When the gas-phase dissociative ionization e⁻ + Hacac → acac⁺ (rearranged) + H + 2 e⁻ (parent molecule: acetylacetone (enol), acac: the neutral radical of the acetylacetonato ligand) is calculated with ωB97M-V//ωB97X-D3(BJ), the thermochemical threshold energy at 0 K is 12.33 eV. We ran r²SCAN+rVV10 on the etch step *TiCl2 + HCl(g) → *TiCl2-Cl + H (on 1 O) (HCl splitting its H-Cl bond) on chlorinated rutile TiO₂(110) (2.6 terminal Cl/nm², 2.6 bridging Cl/nm²) (at a site where one Ti atom starts bonded to O at 1.83, O at 1.84, O at 1.96, O at 2.01, Cl at 2.47, Cl at 2.50 Å, 1.15 nm² cell) (remark: includes the strain of a crowded layer; sensitive to the slab's thickness; the saddle covers only a later part of the step) and found that its Bader charge of the reacting Ti atom at the transition state is 2.26 e, its Bader charge of the reacting O atom at the transition state is -1.25 e, its Bader charge of the reacting Cl atom at the transition state is -0.43 e and its Bader charge of the reacting H atom at the transition state is 0.43 e. When a free-standing (010) slab of polar orthorhombic (Pca21) HfO₂ with 4 cation layers (polar axis c, with 2 H2O taken up on each face per 26 Å² cell) is calculated with PBEsol on r²SCAN+rVV10 geometries (remark: not checked against measurements; sensitive to the arrangement of H), the magnitude of the difference between its faces' vacuum levels is 0.00 eV. We ran ωB97M-V//ωB97X-D3(BJ) on the reaction POF₃⁺(g) → POF₂⁺(g) + F(g) (remark: not checked against measurements) and found that its dissociation energy at 0 K is 3.65 eV. When wurtzite-structure Al₀.₇₅Sc₀.₂₅N with 2.08% of its cation sites occupied by In (stress-free, one quasi-random Al35Sc12InN48 cell, lowest unconstrained path found for polarization reversal in 48 formula units) is calculated with DFT (r2SCAN) (remark: not checked against measurements), the switching barrier is 76.0 meV per formula unit. When an isolated pair of neutral F and Os atoms (lowest electronic state found, head-on collision, by centre-of-mass energy) is calculated with scalar-relativistic r²SCAN (remark: not checked against measurements), the distance of closest approach (at 300 eV) is 0.699 Å, the distance of closest approach (at 1000 eV) is 0.500 Å and the distance of closest approach (at 3000 eV) is 0.3414 Å. When HfO₂ (tetragonal, P42/nmc) with [Zr] = 75% of cation sites and the dopants filling consecutive cation planes normal to the FE-phase a axis one by one (stress-free, Zr24Hf8O64 cell) is calculated with DFT-PBEsol, the shortest edge of the pseudocubic cell is 5.063 Å, the middle edge of the pseudocubic cell is 5.063 Å and the longest edge of the pseudocubic cell is 5.176 Å. We ran hybrid DFT (HSE06) on Ni at an interstitial site in alpha-gallium mononitride (charge +2, spin 1, about C3v symmetry, nucleus: Ni with 6 N at 2.08 to 2.33 Å and 6 Ga at 2.29 to 2.63 Å, part of the defect and with the most spin) (remark: not checked against measurements) and found that its quadrupole coupling eQVzz/h of ⁶¹Ni is -1.48 MHz and its field-gradient asymmetry η is 0.00. We ran DD-RSH-CAM on substitutional In on the Si site in tetragonal GeSi₃ (P4̄m2) (an ordered alloy, on the 2g site with 2 Si + 2 Ge neighbours at a mean 2.38 Å) (remark: this method missed its lab check) and found that its highest stable charge is 0.00 e and its lowest stable charge is -1 e. When the reaction Ru(EtCp)(dmpd) → Ru(EtCp)* + dmpd* (Ru(EtCp)(dmpd) = (2,4-dimethylpentadienyl)(ethylcyclopentadienyl)ruthenium) at a full inhibitor layer of 3-hexyne (bound by hexyne → C6H9* + ½ H2; 2.8 per nm²) on bare (100) face of TiN (1.78 nm² cell, gas at 10 Pa) is calculated with transition-state theory on r²SCAN+rVV10 (remark: not checked against measurements; from a constrained structure, not a true saddle; with estimated vibrations), the log10 of the prefactor of the reaction from the adsorbed state in s⁻¹ (250 °C) is 13.6 and the log10 of the rate constant of the reaction from the adsorbed state in s⁻¹ (250 °C) is -36.6. When fluorine at the Σ9 (221)[11̄0] symmetric tilt grain boundary in fcc iridium (one solute atom per 0.89 nm²) is calculated with RPBE (remark: only its sign in r2SCAN was checked against measurements), the Rice-Wang change in the work of separation per solute atom (negative if embrittling) (solute at its most stable site on either fracture surface) is -3.26 eV. When the dissociative (e,2e) reaction of gas-phase SiHCl₂ leading to neutral SiHCl and the Cl⁺ ion is calculated with PBE0-D3(BJ)//ωB97X-D3(BJ) (remark: not checked against measurements), the thermochemical threshold energy at 0 K is 16.50 eV. When an O atom (neighbours Ga at 1.87 Å (which has 4 O), Ga at 1.87 Å (4 O), Ga at 1.92 Å (3 O); 3.24 Å from the defect) at an O vacancy (charge +1; the missing O was bonded to 3 Ga; nearest metals Ga at 1.7 Å, Ga at 2.7 Å, Ga at 2.7 Å, Ga at 3.2 Å and Ga at 3.3 Å) in amorphous In-Ga-O with In:Ga = 1:5 is calculated with HSE06 on r²SCAN geometries (remark: a learned potential made the glass; this form is never the stable one in HSE06), the net s spin on the atom (in its PAW sphere) is 0.008 electrons and the net p spin on the atom (in its PAW sphere) is 0.039 electrons. We ran scalar-relativistic r²SCAN on the isolated neutral Cr–Mn diatomic system (lowest electronic state found, spin-unrestricted) and found that its expectation value of S² (1.8 Å apart) is 3.88, its expectation value of S² (2 Å apart) is 4.65 and its expectation value of S² (2.2 Å apart) is 5.09. We ran DFT-PBEsol on rhombohedral lithium metaniobate (LiNbO₃) (R3c) (LiNbO3-type structure, in shear on (01-12) along [0-111], other stresses relaxed) (remark: the same calculation in r2SCAN missed its lab check) and found that its ideal shear strength (first peak of the true stress) is 10.2 GPa. We ran PBE0-D3(BJ) on the gas-phase reaction YCl2(OEt) → YCl2 + OEt (remark: not checked against measurements) and found that its bond dissociation enthalpy at 298 K is 468.9 kJ/mol and its reaction entropy at 298 K and 1 bar is 167 J/(mol K). When an isolated pair of neutral Rh and Hf atoms (lowest electronic state found, spin-unrestricted) is calculated with scalar-relativistic Hartree-Fock (remark: unlike r2SCAN's), the net number of unpaired spins (0.4 Å apart) is 3, the net number of unpaired spins (0.9 Å apart) is 3 and the net number of unpaired spins (1 Å apart) is 3. When the reaction butanal → C4H8O(H)* (in which the surface's Si-H bond parts, with what it took from the surface in brackets) on H-passivated Si(100)-2×1 with each dimer atom bonded to one H (1.18 nm² cell) is calculated with ωB97M-V//r²SCAN+rVV10 (remark: r2SCAN+rVV10 missed its lab check on barriers), the activation barrier (from the adsorbed state) is 1.36 eV and the transition-state energy (relative to the separated reactants) is 0.92 eV. We ran rev-vdW-DF2 on Mo(CH3C(CH2)(CH3)N) adsorbed on Mo/Si-terminated tetragonal MoSi2(110) and found that its net Bader charge on the adsorbate is -1.66 e, its work function change on adsorption (one adsorbate per 1.25 nm²) is -0.51 eV and its highest harmonic wavenumber of the adsorbate is 3007 cm-1. We ran DD-r²SCAN on substitutional Cr on the Si site in sinoite (disilicon dinitride oxide) (in its lowest form at each charge) (remark: the supercell may bias an open shell's anisotropy; not checked against measurements) and found that its slope of the formation energy with tensile biaxial strain in the (001) plane (charge 0) is -103 meV/% and its slope of the formation energy with tensile strain under uniaxial stress along [100] (charge 0) is -61 meV/%. When L10 GaTi (P4/mmm) is calculated with r²SCAN + Boltzmann transport (remark: this method missed its lab check), the phonon-limited resistivity at 373 K (along a) is 15.3 μΩ cm, the phonon-limited resistivity at 373 K (along c) is 34.2 μΩ cm and the phonon-limited resistivity at 373 K (averaged over directions) is 18.8 μΩ cm. We ran DFT-PBEsol on polar orthorhombic (space group No. 29) HfO₂ co-substituted with Gd (12.5% of cation sites) and Ti (6.25% of cation sites) plus compensating O-site vacancies (3.12% of O sites) (stress-free, one quasi-random Hf26Gd4Ti2O62 cell) (remark: not checked against measurements; the polar phase is strongly distorted) and found that its mean optical permittivity is 5.14. We ran ωB97M-V//ωB97X-D3(BJ) on the gas-phase reaction Hf(CH3O)3Cp + cyclo[NHSiH2NHSiH2] → Hf(cyclo[NSiH2NHSiH2])(CH3O)2Cp + CH3OH (second reactant: a molecular model of a silazane ring of two Si; surface modeled: silicon nitride) (remark: not checked against measurements; a structure keeps a stray imaginary mode) and found that its reaction enthalpy at 298 K is 34.4 kJ/mol, its Gibbs energy of reaction at 100 °C and 1 bar is 40.1 kJ/mol, its Gibbs energy of reaction at 200 °C and 1 bar is 41.8 kJ/mol, its Gibbs energy of reaction at 300 °C and 1 bar is 43.6 kJ/mol and its Gibbs energy of reaction at 400 °C and 1 bar is 45.3 kJ/mol. When gaseous Ge(OMe)3 (name: trimethoxogermanium) is calculated with ωB97X-D3(BJ), the Ge-O distance (center to ligand) is 1.779 Å and the O-Ge-O angle is 106 degrees. When the reaction O-H* + Ru(EtCp)2 → O-Ru(EtCp)* + EtCpH (Ru(EtCp)2 = bis(ethylcyclopentadienyl)ruthenium) at a full inhibitor layer of benzotriazole (bound by benzotriazole + OH* → C6H4N3* + H2O; 2.1 per nm²), less one molecule per cell, on amorphous SiO₂ surface with an OH density of 4.1 nm⁻² (1.45 nm² cell) is calculated with ωB97M-V//r²SCAN+rVV10 (remark: not checked against measurements; one patch of a glass that a learned potential made; the reference layer relaxed to a lower form; the slab has a lower form), the transition-state energy (relative to the separated reactants) is 1.05 eV, the activation barrier (from the adsorbed state) is 2.06 eV, the reaction energy (from the separated reactants to the adsorbed products) is 0.35 eV and the reaction energy (from the separated reactants to the separated products) is 1.54 eV. We ran scalar-relativistic MP2 on an isolated pair of neutral Rh and Bi atoms (lowest electronic state found, relative to the separate atoms) (remark: not checked against measurements) and found that its interaction energy (1 Å apart) is 317.9 eV and its interaction energy (1.1 Å apart) is 205.9 eV. We ran ωB97M-V/SMD//B3LYP-D4 on the intermediate in the aqueous cleavage of the Si-Si bond of Si(SiH3)2(OH)-SiH3 (a cluster model of silicon) by water (helped by F⁻) (3 further explicit waters, etchant at 1 mol/L, direct path with no adduct; at this point: with the bond broken and a new group on the center) and found that its intrinsic atomic orbital charge on the central Si is 1.02 e and its intrinsic atomic orbital charge on the leaving Si is -0.27 e. We ran DFT (r2SCAN) on an N vacancy in a stack of monoclinic ZrO2(010) between TiN(001) electrodes with 5.5 more O per nm² (in the electrode's outer plane at interface 1, at a site bonded to 5 Ti, 9.2×10¹³ per cm²) (remark: one site in one model; the defect moves or rebonds away from this site; includes a wider rearrangement of the stack; not checked against measurements) and found that its formation energy at the electrode's Fermi level (against N2 molecules) is -0.66 eV. We ran HSE06 on r²SCAN geometries on an O atom (bonded to 3 In; 3.03 Å from the defect) at interstitial H (charge -1; as a hydroxyl; nearest metals In at 2.7 Å, In at 2.7 Å, In at 2.7 Å, In at 2.8 Å and In at 2.9 Å) in amorphous In-Ga-O with In:Ga = 3:1 (remark: such values missed their lab check; a learned potential made the glass; it may ionize in a larger cell; metals trap two of the electrons, and in HSE06 such forms are almost never as stable as charge +1) and found that its quadrupole coupling C_Q of ¹⁷O is -2.67 MHz. When Mo(CO)6 adsorbed on a full inhibitor layer of 1,2,4-triazole (bound by triazole + OH* → C2H2N3* + H2O; 2.7 per nm²) on amorphous Al2O3 with 7.2 OH per nm² (1.11 nm² cell, gas at 10 Pa) is calculated with transition-state theory on optB88-vdW//r²SCAN+rVV10 (remark: not checked against measurements; one patch of a glass that a learned potential made; the slab has a lower form; with estimated vibrations), the log10 of the equilibrium fractional coverage by the intact molecule, ignoring reactions (250 °C) is -4.2. When Cl on S's site at the I2 stacking fault on (0001) in CdS (P63mc) (charge +1) is calculated with PBEsol on r²SCAN geometries (remark: not checked against measurements), the segregation energy (on the site nearest the fault plane, negative if bound, from the side of the polar fault on which the guest's energy is lower) is 0.034 eV and the segregation energy (on the lowest site near the fault, negative if bound, from the side of the polar fault on which the guest's energy is lower) is 0.005 eV. When the cleavage of the Si–O bond by H₂SO₄ in water for the Si(OH)₃-OSi(OH)₃ cluster model of SiO₂ (3 further explicit waters, etchant at 1 mol/L, its parts already together, associative path) is calculated with PBE0-D3(BJ)/SMD//B3LYP-D4 (remark: this method missed its lab check), the Gibbs energy of the reactant complex relative to the separated reactants (25 °C) is 1.6 kJ/mol, the Gibbs energy of the first transition state relative to the separated reactants (Si-O forms and H transfer, 25 °C) is 58.6 kJ/mol, the Gibbs energy of the first intermediate relative to the separated reactants (adduct, 25 °C) is 52.9 kJ/mol, the Gibbs energy of the second transition state relative to the separated reactants (H transfer, 25 °C) is 61.6 kJ/mol, the Gibbs energy of the second intermediate relative to the separated reactants (adduct, 25 °C) is 58.2 kJ/mol and the Gibbs energy of the product complex relative to the separated reactants (25 °C) is 26.3 kJ/mol.